When a TiO2(110) [P4_2/mnm]/cubic YPtSb(110) junction is calculated with r2SCAN+rVV10 with HSE06 band edges, the ΔEv (film relative to the substrate) is -3.09 eV and the ΔEc (film relative to the substrate) is -0.360 eV.

When Fm-3m Na2Te(110) on R-3m KPrS2(10-14) is calculated with r2SCAN+rVV10, the interfacial work of separation is 0.377 J m⁻², the minimum interfacial distance is 2.76 Å and the interfacial dipole shift is 0.197 eV.

We ran HSE06+SOC on Si0.875Sn0.125/Si0.96875Ge0.03125 on Si(001) and found that its ΔEc (second layer relative to the first layer) is 0.0405 eV, its ΔEv (first layer relative to the second layer) is 0.457 eV, its theoretical band gap Eg of the first layer is 0.600 eV and its theoretical band gap Eg of the second layer is 1.10 eV.

When Ir(001) on Zr-ended CaZrO3(010) (orthorhombic perovskite structure) is calculated with r2SCAN+rVV10 (remark: this method failed a lab check: a work of adhesion's change between two substrates), the interfacial work of separation is 1.84 J m⁻², the work of adhesion (capped at twice the metal surface energy) is 1.84 J m⁻² and the wetting angle is 119 degrees.

We ran r2SCAN+rVV10 on the In2O3(0001) (corundum structure)–W(110) interface (remark: this method failed a lab check: a work of adhesion's change between two substrates) and found that its interfacial work of separation is 2.21 J m⁻², its work of adhesion (capped at twice the metal surface energy) is 2.21 J m⁻² and its wetting angle is 116 degrees.

When Fm-3m KCl(100) on I-42d CuAlS2(110) is calculated with r2SCAN+rVV10, the interfacial work of separation is 0.333 J m⁻², the minimum interfacial distance is 2.30 Å and the interfacial dipole shift is -2.07 eV.

We ran r2SCAN+rVV10 with HSE06 band edges on single-layer MoSSe (Se side down)/Nb2CS2 (remark: this method failed a lab check: a barrier's change between two contacts, against spectra) and found that its Ec − EF at the interface is 1.72 eV and its EF − Ev at the interface is 0.224 eV.

We ran r2SCAN+rVV10 with HSE06 band edges on a cubic SrF2(110)/cubic KMgF3(100) junction and found that its ΔEv (film relative to the substrate) is -0.414 eV and its ΔEc (film relative to the substrate) is -1.14 eV.

When a cubic CsF(100)/orthorhombic BaCeO3(010) junction is calculated with r2SCAN+rVV10 with HSE06 band edges, the ΔEv (film relative to the substrate) is -2.64 eV and the ΔEc (film relative to the substrate) is 0.807 eV.

When Li4Zn3Si2O10 (C222_1) is calculated with TASK, the theoretical TASK lowest direct band gap minus fundamental band gap is 0.04 eV.

We ran r2SCAN+rVV10 with HSE06 band edges on the hexagonal Co(0001)/tetragonal ZrO2(101) contact (remark: this method failed a lab check: a barrier's change between two metals on one substrate) and found that its Ec − EF at the interface is 2.06 eV and its EF − Ev at the interface is 3.63 eV.

When F-43m CdTe(100) on I41/amd Mg2NF(001) is calculated with r2SCAN+rVV10 with HSE06 band edges, the ΔEv (film relative to the substrate) is 0.780 eV and the ΔEc (film relative to the substrate) is -1.60 eV.